First-principles data

Ba1 Ca2 Mg1 (P4mm, #99) / r²SCAN / electric field gradient V$_{zz}$ at Ba -3.22 ×10²¹ V/m² / asymmetry parameter of the electric field gradient at Ba 0.00 / absolute value of the nuclear quadrupole coupling constant of barium 18.4 MHz / position of the highest-frequency peak in the barium NQR spectrum 9.20 MHz / electric field gradient V$_{zz}$ at Mg -0.12 ×10²¹ V/m² / asymmetry parameter of the electric field gradient at Mg 0.00
SrMg2AgAu4 (R-3m) / r²SCAN / DOS at the Fermi level (SOC included) 0.28 per eV per atom